* bare Si(100) in the p(2×2) buckled-dimer reconstruction, reaction GeCl4 → GeCl3* + Cl*, 1.18 nm² surface unit cell: rev-vdW-DF2//r2SCAN+rVV10 (remark: not checked against measurements) reaction energy (from the separated reactants to the adsorbed products) -3.09 eV
* surface reaction CH₂CCHCCH_ads → CHCCHCCH_ads + H_ads on IrAl(110), Al/Ir termination: r2SCAN+rVV10//rev-vdW-DF2 (remark: not checked against measurements) reaction energy (each species adsorbed separately) -0.15 eV
* *Al(C₂H₅) → *Al + *C₂H₅ on CoAl(110), Al/Co-terminated: rev-vdW-DF2 (remark: this method puts whole depositions too far uphill) reaction energy (each species adsorbed separately) 0.57 eV
* dissociation step *Al(CH₃)I₂ → *AlI₂ + *CH₃ on the (111) facet of Al₃Sc terminated by both Al and Sc: RPBE//rev-vdW-DF2 (remark: this method puts whole depositions too far uphill) reaction energy (each species adsorbed separately) 0.51 eV
* surface reaction CH₂CHCCH_ads → CHCHCCH_ads + H_ads on single-crystal Cu(111): r2SCAN+rVV10//rev-vdW-DF2 (remark: not checked against measurements) reaction energy (each species adsorbed separately) 0.33 eV
* the reaction Ru(tmm)(CO)3* → Ru(CH2C(CH)CH2)(CO)3* + H* on Al-terminated RuAl(100), tmm: trimethylenemethane: rev-vdW-DF2 (remark: this method puts whole depositions too far uphill) reaction energy (each species adsorbed separately) -1.30 eV
* step HCl* + O* → OH* + Cl* on the (0001) facet of Ru: optB88-vdW//rev-vdW-DF2 (remark: not checked against measurements) reaction energy (each species adsorbed separately) -1.22 eV
* hydrogenated amorphous silicon carbon nitride (SiCN:H) with 39 at.% H (model composition Si₃₆N₂₂C₂₈H₅₄), reaction Si-C + HF → Si-F + H-C of one molecule with one Si-C bond, one representative site, d(Si–C) = 1.89 Å, attacked Si bound to 3 N + 1 C, leaving C to 2 H + 2 Si, ∠Si–C–X = 107°, 110°, 115°: rev-vdW-DF2 on r2SCAN+rVV10 geometries (remark: the same calculation in r2SCAN+rVV10 missed its lab check on reaction energies; the glass is a bond-switching model) reaction energy (from the free gas and the empty glass, negative if favourable) -0.35 eV
* Si₂Cl₆* dissociation to 2 SiCl₃* on the Si termination of Mo₅Si₃(110): optB88-vdW//rev-vdW-DF2 (remark: not checked against measurements) reaction energy (each species adsorbed separately) -1.69 eV
* WF₅* + AlH₃F* → WHF₅* + AlH₂F* on W(110): optB88-vdW//rev-vdW-DF2 (remark: this method puts whole depositions too far uphill) reaction energy (each species adsorbed separately) 1.04 eV
* decomposition of Si₂Cl₆* to SiCl₂SiCl₃* + Cl* over silicon-terminated CoSi₂(111) with preadsorbed cobalt (2.7 atoms/nm²), 1.12 nm² surface supercell: r2SCAN+rVV10//rev-vdW-DF2 (remark: not checked against measurements; may include the slab's own magnetism; an adsorbate has partly split) reaction energy (each species adsorbed separately) -1.66 eV
* surface decomposition of CH₂CHC* to CHCHC* + H* on the Al termination of Al₃Ta(110): rev-vdW-DF2 (remark: not checked against measurements) reaction energy (each species adsorbed separately) 0.30 eV
* amorphous SiOCN with 11% H (modelled as Si40O40N18C10H14), reaction Si-O + H2 → Si-H + H-O of one molecule with one Si-O bond, at one 1.62 Å bond picked as typical, with the attacked Si bonded to 3 O and 1 N, and the leaving O to 2 Si at an angle of 120° to the bond: r2SCAN+rVV10 (remark: this method missed its lab check on reaction energies; the glass is a bond-switching model; the attacked bond doesn't fully break) reaction energy (from the free gas and the empty glass, negative if favourable) 1.68 eV
* amorphous SiO2 with 4.1 OH per nm², reaction O-[C3H9Si]* + RuCp2 → O-Ru(C5H5)* + [C3H9Si]C5H5 (RuCp2 = bis(cyclopentadienyl)ruthenium) at a full inhibitor layer of (dimethylamino)trimethylsilane (bound by SiMe3(NMe2) + H* → SiC3H9* + C2H7N; 2.8 per nm²), 1.45 nm² cell: rev-vdW-DF2//r2SCAN+rVV10 (remark: not checked against measurements; one patch of a glass that a learned potential made; the slab has a lower form) reaction energy (from the separated reactants to the adsorbed products) 2.47 eV, reaction energy (from the separated reactants to the separated products) 3.55 eV
* otherwise clean Ge (001)-2×1 surface with −1.5% in-plane lattice strain, reaction PH2* → PH* + H* (decomposition of an adsorbed fragment; the group's H moves to a surface Ge atom that is two bonds from its site, and its P atom bonds to a surface Ge atom that is two bonds from its site) at the two atoms of one dimer (Ge-PH2 and Ge-H), surface cell area 2.48 nm²: rev-vdW-DF2//r2SCAN+rVV10 (remark: not checked against measurements; a state with two lone dangling bonds may have a lower, spin-polarized form) reaction energy 0.70 eV
* reaction HMe-amd* → Me-amd* + H* on Ni/Si-terminated NiSi(111), HMe-amd: N,N'-dimethylacetamidine, Me-amd: N,N'-dimethylacetamidinate: rev-vdW-DF2 (remark: not checked against measurements) reaction energy (each species adsorbed separately) -0.32 eV
* the reaction NH2NH* → NH2N* + H* on Mo(110): RPBE//rev-vdW-DF2 (remark: not checked against measurements) reaction energy (each species adsorbed separately) -0.60 eV
* surface reaction CHNH(ads) → CH(ads) + NH(ads) on Mo/N-terminated β-Mo₂N(001): r2SCAN+rVV10//rev-vdW-DF2 (remark: not checked against measurements) reaction energy (each species adsorbed separately) -0.82 eV
* elementary step IrCl(CO)₃* + * → IrCl(CO)₂* + CO* on Ir(111): r2SCAN+rVV10//rev-vdW-DF2 (remark: this method puts whole depositions too far uphill) reaction energy (each species adsorbed separately) -0.60 eV
* the reaction SiCH3* + H* → CH4* + Si* on Si-terminated NiSi2(111): RPBE//rev-vdW-DF2 (remark: not checked against measurements) reaction energy (each species adsorbed separately) -0.20 eV
* amorphous Si3N4 with 4.3 NH2 and 4.3 NH per nm², reaction N-H* + MoO2(acac)2 → N-MoO2(acac)* + Hacac (MoO2(acac)2 = bis(acetylacetonato)dioxomolybdenum), 2.33 nm² cell: r2SCAN+rVV10 (remark: not checked against measurements; its edge-sharing tetrahedra may be unusually reactive; one patch of a glass that a learned potential made; the slab has a lower form) reaction energy (from the separated reactants to the adsorbed products) -0.83 eV, reaction energy (from the separated reactants to the separated products) -0.03 eV, desorption energy of the gaseous product 0.81 eV
* reaction SiH4* → SiH3* + H* on Si-terminated ZrSi2(021) (axes c < a < b): r2SCAN+rVV10//rev-vdW-DF2 (remark: not checked against measurements) reaction energy (each species adsorbed separately) -1.55 eV
* the reaction HCl* + O* → OH* + Cl* on Si-terminated MnP-type RhSi(011) (axes b < a < c): RPBE//rev-vdW-DF2 (remark: not checked against measurements) reaction energy (each species adsorbed separately) -2.49 eV
* organosilicate glass (SiCOH) with CH3/Si = 1 (Si₂₂C₂₂O₃₃H₆₆ model), reaction Si-O + HBr → Si-Br + H-O of one molecule with one Si-O bond, at one 1.64 Å bond picked for a low transition state, with the attacked Si bonded to O at 1.62, O at 1.64, O at 1.65 and C at 1.84 Å, and the leaving O to 2 Si at an angle of 127° to the bond: rev-vdW-DF2 on r2SCAN+rVV10 geometries (remark: the same calculation in r2SCAN+rVV10 missed its lab check on reaction energies; the glass is a bond-switching model) reaction energy (from the free gas and the empty glass, negative if favourable) 0.14 eV
* dissociation of adsorbed CH₃OH into adsorbed CH₃ and OH on the Si-terminated C54 TiSi₂(111) surface: RPBE//rev-vdW-DF2 (remark: not checked against measurements) reaction energy (each species adsorbed separately) -1.16 eV
* a-HfO₂ with a surface OH coverage of 6.7 per nm², reaction O-H* + HfCp(NMe2)3 → O-Hf(C5H5)(NMe2)2* + HNMe2 (HfCp(NMe2)3 = (cyclopentadienyl)tris(dimethylamido)hafnium) at a full inhibitor layer of acetylacetone (enol) (bound by Hacac + OH* → C5H7O2* + H2O; 3.3 per nm²), 1.19 nm² surface unit cell: optB88-vdW//r2SCAN+rVV10 (remark: not checked against measurements; a surface atom is drawn up, over an unknown barrier; one patch of a glass that a learned potential made) reaction energy (from the separated reactants to the adsorbed products) 0.16 eV, reaction energy (from the separated reactants to the separated products) 0.39 eV
* H-covered Si₀.₇₅Ge₀.₂₅(001) 2×1 surface, epitaxially strained by −1.0% to match Si, reaction BH3(g) + H* → BH2* + H2(g) (exchange with a surface group; the two bonds swap partners) at a surface Si atom, surface cell area 2.36 nm²: rev-vdW-DF2//r2SCAN+rVV10 (remark: not checked against measurements; one random arrangement of the alloy; other bonds change too) reaction energy (from the separated reactants to the separated products) -0.24 eV
* Si0.5Ge0.5(100)-(2×1), with one H on each dimer atom, reaction Si-H* + SiHCl3 → Si-Cl* + SiH2Cl2, 1.22 nm² cell: ωB97M-V//r2SCAN+rVV10 with a CCSD(T) cluster correction (remark: not checked against measurements; one random arrangement of the alloy) reaction energy (from the separated reactants to the adsorbed products) -0.30 eV, reaction energy (from the separated reactants to the separated products) 0.00 eV, desorption energy of the gaseous product 0.29 eV
* loss of one Br atom from adsorbed MoO₂Br to the surface, forming MoO₂* and Br*, on Si-terminated MoSi₂(112) in the tetragonal phase: rev-vdW-DF2 (remark: this method puts whole depositions too far uphill; the surface itself rearranges) reaction energy (each species adsorbed separately) -0.18 eV
* CH₃NH₂* -> CH₃NH* + H* on IrSi(011) with Si termination, in the b < a < c setting: r2SCAN+rVV10//rev-vdW-DF2 (remark: not checked against measurements) reaction energy (each species adsorbed separately) 0.03 eV
* decomposition of adsorbed CNH to adsorbed NH and adsorbed atomic carbon over the Ni-terminated (100) surface of δ-Ni₂Si (lattice constants b < a < c): RPBE//rev-vdW-DF2 (remark: not checked against measurements) reaction energy (each species adsorbed separately) 0.92 eV
* surface reaction Ti(NH)Br₃_ads → TiNBr₃_ads + H_ads on TiN(100), N/Ti termination: RPBE//rev-vdW-DF2 (remark: this method puts whole depositions too far uphill) reaction energy (each species adsorbed separately) 0.94 eV